quadruple perovskite TmCu3Mn4O12 (Im-3) was studied in r2SCAN+U, where its E<sub>form</sub> equals -1.9 eV/atom. PbRb<sub>2</sub>Br<sub>4</sub> (No. 55) was studied in r2SCAN+rVV10, where its E<sub>form</sub> equals -1.6 eV/atom. Within r²SCAN, Zn2TiON2 (Cmc21) is found to have an E<sub>form</sub> of -1.2 eV/atom. Within r²SCAN, Ga<sub>2</sub>Zr<sub>4</sub>S (No. 12) is found to have an E<sub>form</sub> of -1.0 eV/atom. Th<sub>4</sub>GaSe<sub>3</sub> (No. 221) was studied in r2SCAN+rVV10, where its E<sub>form</sub> equals -1.5 eV/atom. Within r²SCAN, SnZrAg<sub>2</sub> (No. 123) is found to have an E<sub>form</sub> of -0.2 eV/atom. CuTbCaSe<sub>3</sub> (No. 63) was studied in r²SCAN, where its E<sub>form</sub> equals -1.7 eV/atom. CdTl<sub>2</sub>LiCl<sub>5</sub> (No. 36) was studied in r2SCAN+rVV10, where its E<sub>form</sub> equals -1.5 eV/atom. RbEu3F10 (Fm-3m) was studied in r²SCAN, where its E<sub>form</sub> equals -3.9 eV/atom. Within r²SCAN, Nb<sub>2</sub>TaTi<sub>2</sub>B<sub>6</sub> (No. 65) is found to have an E<sub>form</sub> of -0.9 eV/atom. Am<sub>3</sub>AlNiS<sub>7</sub> (No. 173) was studied in r²SCAN, where its E<sub>form</sub> equals -1.6 eV/atom. Within r²SCAN, Sc<sub>3</sub>TeS (No. 11) is found to have an E<sub>form</sub> of -1.3 eV/atom. Within r2SCAN+rVV10, CrSc<sub>3</sub>Rb<sub>3</sub>Se<sub>8</sub> (No. 166) is found to have an E<sub>form</sub> of -1.6 eV/atom. Within r²SCAN, PtAu2In6 (Immm) is found to have an E<sub>form</sub> of -0.4 eV/atom. Within r²SCAN, Pr<sub>3</sub>Li<sub>4</sub>Ge<sub>4</sub> (No. 71) is found to have an E<sub>form</sub> of -0.7 eV/atom. Within r²SCAN, PtGdGe<sub>2</sub> (No. 71) is found to have an E<sub>form</sub> of -0.9 eV/atom. Within r²SCAN, Ga<sub>2</sub>Co<sub>4</sub>Y<sub>3</sub> (No. 12) is found to have an E<sub>form</sub> of -0.3 eV/atom. ordered Cs<sub>0.5</sub>K<sub>1.5</sub>ZnH<sub>4</sub> (No. 164) was studied in r²SCAN, where its E<sub>form</sub> equals -0.3 eV/atom. Within r²SCAN, In<sub>4</sub>RuSc<sub>5</sub> (No. 123) is found to have an E<sub>form</sub> of -0.6 eV/atom. Within r2SCAN+U, Eu2NiO4 (I4/mmm) is found to have an E<sub>form</sub> of -2.6 eV/atom. PtHf<sub>4</sub>Ge (No. 124) was studied in r²SCAN, where its E<sub>form</sub> equals -0.7 eV/atom. Ti4NbIn5 (P4/mmm) was studied in r²SCAN, where its E<sub>form</sub> equals -0.2 eV/atom. Zn<sub>4</sub>Ni<sub>15</sub>Ti (No. 123) was studied in r²SCAN, where its E<sub>form</sub> equals -0.2 eV/atom. BaYbCN<sub>2</sub>Cl<sub>2</sub> (No. 8) was studied in r²SCAN, where its E<sub>form</sub> equals -1.7 eV/atom. C<sub>10</sub>H<sub>8</sub>N<sub>2</sub>O<sub>4</sub> (No. 4) was studied in r2SCAN+rVV10, where its E<sub>form</sub> equals -0.2 eV/atom. Within r2SCAN+rVV10, GaPaBr6 (C2/m) is found to have an E<sub>form</sub> of -1.3 eV/atom. Within r²SCAN, HfYF<sub>7</sub> (No. 4) is found to have an E<sub>form</sub> of -4.2 eV/atom. Within r²SCAN, GaAg<sub>2</sub>La<sub>3</sub> (No. 164) is found to have an E<sub>form</sub> of -0.4 eV/atom. IrV<sub>2</sub>Nb (No. 131) was studied in r²SCAN, where its E<sub>form</sub> equals -0.5 eV/atom. Within r²SCAN, Pd6CuAg2 (C2/m) is found to have an E<sub>form</sub> of 0.0 eV/atom. Within r2SCAN+U, Ta<sub>2</sub>CuLaO<sub>7</sub>Br (No. 123) is found to have an E<sub>form</sub> of -2.8 eV/atom. Rb4Np3ZrS8 (R-3m) was studied in r2SCAN+rVV10, where its E<sub>form</sub> equals -1.9 eV/atom.